tantalum arsenide (TaAs) (I4₁md, no. 109), unsupported nanowire of diameter 1.64 nm with its axis along [100], made, 42 atoms per repeat, as Ta21As21; PBEsol on rescaled r2SCAN geometries (remark: this method missed its lab check on elements' work functions; partly reconstructed from the ideal cut); work function 4.02 eV
Rh adatom on porous free-standing graphene lacking one six-atom ring, with 6 in-plane O atoms taking the place of the rim atoms, where it lands, in a periodic sheet of 66 atoms; r2SCAN+rVV10; φ on the metal-atom side 3.90 eV
CuAl2 (I4/mcm), free-standing 3 nm thick (101) film, 48 atomic layers, both faces Al-terminated and cut 0.34 Å above the next Cu layer; RPBE on rescaled r2SCAN geometries (remark: this method missed its lab check on elements' work functions); work function 4.42 eV
SiCl(ads) on Ir(111), 1.03 nm² cell; rev-vdW-DF2; Φ at 7.8 adsorbates per nm² 4.85 eV; average Bader charge per adsorbate at a coverage of 7.8 nm⁻² 1.06 e; Φ at 8.7 adsorbates per nm² 4.78 eV; average Bader charge per adsorbate at a coverage of 8.7 nm⁻² 1.05 e; Φ at 9.7 adsorbates per nm² 4.57 eV; average Bader charge per adsorbate at a coverage of 9.7 nm⁻² 1.04 e
TiN(111), with a full layer of O in the places of the next N, after adsorbing 12.9 Cl per nm², 0.93 nm² cell; rev-vdW-DF2//r2SCAN+rVV10 (remark: a rebuilt layer, which a real surface needn't reach); work function 6.96 eV; work function change relative to the unmodified surface 1.15 eV
an adlayer of Me-amd on Al/Rh-terminated RhAl(110), 1.77 nm² cell, Me-amd: N,N'-dimethylacetamidinate; rev-vdW-DF2; Φ at 4.0 adsorbates per nm² 2.47 eV; average Bader charge per adsorbate at a coverage of 4.0 nm⁻² -0.74 e
an adlayer of NO on Si-terminated Mo3Si(110), 1.35 nm² cell; rev-vdW-DF2; Φ at 8.9 adsorbates per nm² 5.69 eV; average Bader charge per adsorbate at a coverage of 8.9 nm⁻² -0.83 e
cobalt disilicide (CoSi₂) (Fm-3m, no. 225), free-standing (111) nanofilm (thickness 1.84 nm), 18 atomic layers, both faces Si-terminated and cut 0.77 Å above the next Co layer, with 8.2 F atoms/nm² adsorbed in an ordered layer on the top face; RPBE on rescaled r2SCAN geometries (remark: this method missed its lab check on elements' work functions; partly reconstructed from the ideal cut); mean work function φ (upper and lower surfaces) 5.81 eV
I adlayer on the Cu(111) surface, 0.9 nm² cell; rev-vdW-DF2; Φ at 4.4 adsorbates per nm² 4.85 eV; average Bader charge per adsorbate at a coverage of 4.4 nm⁻² -0.25 e; Φ at 5.5 adsorbates per nm² 4.88 eV; average Bader charge per adsorbate at a coverage of 5.5 nm⁻² -0.24 e; Φ at 6.7 adsorbates per nm² 4.93 eV; average Bader charge per adsorbate at a coverage of 6.7 nm⁻² -0.24 e
clean (110) facet of Mo, full inhibitor layer of benzotriazole (bound by benzotriazole → C6H5N3*), 1.54 nm² cell, 2.0 molecules per nm²; r2SCAN+rVV10 (remark: sensitive to the site); work function 3.53 eV
tungsten disilicide (WSi₂) (I4/mmm, no. 139), free-standing (110) nanofilm (thickness 2.27 nm), 10 atomic layers; PBEsol on rescaled r2SCAN geometries (remark: this method missed its lab check on elements' work functions); work function 4.36 eV
pseudomorphic Al/Ru(0001), 2 monolayers; r2SCAN+rVV10; work function 3.89 eV; closest film–substrate contact to Ru, first film layer 2.59 angstrom; net atomic charge from Bader analysis, per first-layer atom 1.19 e; top-layer spin magnetic moment per atom (Hirshfeld, absolute value) 0.00 μ_B
layer of H adatoms on the Al-terminated (110) surface of Al₃Ti, 1.4 nm² cell; rev-vdW-DF2; Φ at 8.6 adsorbates per nm² 4.20 eV; average Bader charge per adsorbate at a coverage of 8.6 nm⁻² -0.80 e; Φ at 10.7 adsorbates per nm² 4.21 eV; average Bader charge per adsorbate at a coverage of 10.7 nm⁻² -0.80 e; Φ at 12.9 adsorbates per nm² 4.22 eV; average Bader charge per adsorbate at a coverage of 12.9 nm⁻² -0.78 e
initially unpassivated nickel (111) surface with sulfur adsorbed to an areal density of 1.6 atoms/nm², 0.62 nm² cell; rev-vdW-DF2//r2SCAN+rVV10 (remark: its electronic state is in doubt; r2SCAN+rVV10 missed its lab check on level shifts); work function 5.40 eV; work function change relative to the unmodified surface 0.05 eV
an adlayer of (CH3)3CN on Si-terminated Mo5Si3(110), 1.01 nm² cell; rev-vdW-DF2 (remark: the surface itself rearranges; at best metastable in rev-vdW-DF2; a forced packing, past saturation); Φ at 6.0 adsorbates per nm² 3.98 eV; average Bader charge per adsorbate at a coverage of 6.0 nm⁻² -1.18 e
pseudomorphic Ag on Pt(110), 1 monolayer; r2SCAN+rVV10 (remark: the slab's magnetism may be an artefact); work function 4.41 eV; closest film–substrate contact to Pt, first film layer 2.81 angstrom; net atomic charge from Bader analysis, per first-layer atom 0.18 e; top-layer spin magnetic moment per atom (Hirshfeld, absolute value) 0.00 μ_B; d-band center of the top layer relative to the Fermi level -3.79 eV
MoSi2 (I4/mmm), free-standing 0.78 nm thick (001) film, 6 atomic layers, both faces Si-terminated and cut 1.29 Å above the next Mo layer, with 9.7 Cl atoms/nm² adsorbed in an ordered layer on the top face; RPBE on rescaled r2SCAN geometries (remark: this method missed its lab check on elements' work functions); mean work function φ (upper and lower surfaces) 4.75 eV
NH₂(ads) on Ru(0001), 1.02 nm² cell; rev-vdW-DF2; Φ at 9.8 adsorbates per nm² 2.63 eV; average Bader charge per adsorbate at a coverage of 9.8 nm⁻² -0.40 e; Φ at 11.8 adsorbates per nm² 3.40 eV; average Bader charge per adsorbate at a coverage of 11.8 nm⁻² -0.37 e; Φ at 12.8 adsorbates per nm² 2.98 eV; average Bader charge per adsorbate at a coverage of 12.8 nm⁻² -0.37 e
Si-terminated IrSi(011) bearing a NO adlayer (axes b < a < c), 1.57 nm² cell; rev-vdW-DF2 (remark: the surface itself rearranges); Φ at 6.4 adsorbates per nm² 6.21 eV; average Bader charge per adsorbate at a coverage of 6.4 nm⁻² -1.32 e; Φ at 7.6 adsorbates per nm² 6.29 eV; average Bader charge per adsorbate at a coverage of 7.6 nm⁻² -1.26 e
pseudomorphic Ir/Rh(110), 3 monolayers; r2SCAN+rVV10 (remark: the slab's magnetism may be an artefact); work function 4.97 eV; closest film–substrate contact to Rh, first film layer 2.66 angstrom; net atomic charge from Bader analysis, per first-layer atom -0.05 e; top-layer spin magnetic moment per atom (Hirshfeld, absolute value) 0.04 μ_B; d-band center of the top layer relative to the Fermi level -2.26 eV
an adlayer of SiF on Si-terminated NbSi2(10-12), 1.53 nm² cell; rev-vdW-DF2 (remark: the surface itself rearranges; at best metastable in rev-vdW-DF2; lies above a mixture of thinner and denser layers in rev-vdW-DF2); Φ at 12.4 adsorbates per nm² 6.47 eV; average Bader charge per adsorbate at a coverage of 12.4 nm⁻² -0.07 e
layer of surface-bound SiCl on (010)-oriented NiSi with nickel–silicon termination (unit cell with b < a < c), 1.16 nm² cell; rev-vdW-DF2; Φ at 0.9 adsorbates per nm² 5.17 eV; average Bader charge per adsorbate at a coverage of 0.9 nm⁻² 0.10 e; Φ at 6.9 adsorbates per nm² 5.65 eV; average Bader charge per adsorbate at a coverage of 6.9 nm⁻² 0.16 e; Φ at 7.8 adsorbates per nm² 5.50 eV; average Bader charge per adsorbate at a coverage of 7.8 nm⁻² 0.15 e
titanium disilicide (TiSi₂) (Fddd, no. 70), free-standing (010) nanofilm (thickness 1.85 nm), with a the shortest axis and c the longest, 27 atomic layers, both faces Si-terminated and cut 0.72 Å above the next Ti layer; DFT-r2SCAN (remark: this method missed its lab check on elements' work functions); work function 4.52 eV
an adlayer of atomic Co on Co/Si-terminated CoSi(100), 1.17 nm² cell; rev-vdW-DF2 (remark: at best metastable in rev-vdW-DF2; lies above a mixture of thinner and denser layers in rev-vdW-DF2; may be far too high, as forms that rebuild the surface were set aside); Φ at 15.4 adsorbates per nm² 4.88 eV; average Bader charge per adsorbate at a coverage of 15.4 nm⁻² -0.08 e